{"formula": "copper tin telluride (Cu2SnTe3)", "sg": "Imm2", "xc": "r²SCAN+rVV10", "calculated density [g/cm^3]": 6.16, "E_hull (compound itself excluded from the hull) [meV per atom]": 18, "E_coh [eV per atom]": 3.36, "lab value": "Cu2SnTe3 (tetragonal): density = 6.27 g/cm³ (calculated from X-ray cell)"}
{"formula": "HgCsClF2", "sg": "I4/mcm", "xc": "r2SCAN", "calculated density [g/cm^3]": 5.73, "E_hull (compound itself excluded from the hull) [meV per atom]": 66, "E_coh [eV per atom]": 2.72}
{"formula": "manganese gallium oxide (Mn3Ga2O8)", "sg": "C2/m", "xc": "r2SCAN", "calculated density [g/cm^3]": 4.88, "E_hull (compound itself excluded from the hull) [meV per atom]": 17, "E_coh [eV per atom]": 4.98}
{"formula": "Li2CdSn", "sg": "F-43m", "xc": "r2SCAN", "calculated density [g/cm^3]": 5.25, "E_hull (compound itself excluded from the hull) [meV per atom]": -34, "E_coh [eV per atom]": 2.23, "DOS at the Fermi level [per eV per atom]": 0.04}
{"formula": "In2RbCl2F5", "sg": "I4/mmm", "xc": "r2SCAN", "calculated density [g/cm^3]": 3.82, "E_hull (compound itself excluded from the hull) [meV per atom]": 76, "E_coh [eV per atom]": 3.71}
{"formula": "cesium cadmium chromium chloride (Cs2CdCrCl6)", "sg": "I4/mmm", "xc": "r²SCAN+rVV10", "calculated density [g/cm^3]": 3.93, "E_hull (compound itself excluded from the hull) [meV per atom]": 7, "E_coh [eV per atom]": 3.32}
{"formula": "MnPO4", "sg": "I-4", "xc": "r²SCAN+U", "calculated density [g/cm^3]": 3.15, "E_hull (compound itself excluded from the hull) [meV per atom]": 81, "lab value": "MnPO4 (purpurite, Pnma): density = 3.4 g/cm³"}
{"formula": "calcium platinum silicide (CaPtSi3)", "sg": "I4mm", "xc": "r2SCAN", "calculated density [g/cm^3]": 6.03, "E_coh [eV per atom]": 5.04, "DOS at the Fermi level [per eV per atom]": 0.27}
{"formula": "Gd(OH)2Cl·H2O", "sg": "P21/m", "xc": "r²SCAN+rVV10", "calculated density [g/cm^3]": 4.18, "E_hull (compound itself excluded from the hull) [meV per atom]": 24, "E_coh [eV per atom]": 4.49}
{"formula": "ordered K0.5Na0.5YSe2", "sg": "R-3m", "xc": "r²SCAN+rVV10", "calculated density [g/cm^3]": 4.30, "E_hull (compound itself excluded from the hull) [meV per atom]": 1, "E_coh [eV per atom]": 4.72}
{"formula": "LiSr2CoN2", "sg": "P42/mnm", "xc": "r2SCAN", "calculated density [g/cm^3]": 4.21, "E_hull (compound itself excluded from the hull) [meV per atom]": -43, "E_coh [eV per atom]": 3.90}
{"formula": "K5Ag2Se2Cl3", "sg": "R-3m", "xc": "rev-vdW-DF2", "calculated density [g/cm^3]": 3.21, "E_hull (compound itself excluded from the hull) [meV per atom]": 6}
{"formula": "gallium fluoride (GaF3)", "sg": "R-3c", "xc": "r²SCAN+U", "calculated density [g/cm^3]": 4.57, "lab value": "density = 4.47 g/cm³ (298 K)"}
{"formula": "yttrium sulfide (Y2S3)", "sg": "Pnma", "xc": "r2SCAN", "calculated density [g/cm^3]": 4.20, "E_hull (compound itself excluded from the hull) [meV per atom]": 17, "E_coh [eV per atom]": 5.81, "lab value": "Y2S3 (P21/m): cohesive energy = 5.91 eV per atom (heats of formation); Y2S3 (monoclinic, P21/m): density = 3.87 g/cm³ (theoretical density)"}
{"formula": "strontium cadmium bismuth antimonide (SrCdBiSb)", "sg": "Pnma", "xc": "r2SCAN", "calculated density [g/cm^3]": 7.06, "E_coh [eV per atom]": 2.58, "DOS at the Fermi level [per eV per atom]": 0.089}
{"formula": "potassium ruthenium oxide (KRuO3)", "sg": "R-3", "xc": "r2SCAN", "calculated density [g/cm^3]": 4.31, "E_coh [eV per atom]": 4.48}